Simulation summary

Q: What does DFT-HSE06 give for the (100) face of Sc4CNO2 (#139) (6.7 Å thick film)?
A: The calculated Eg is 0.00 eV.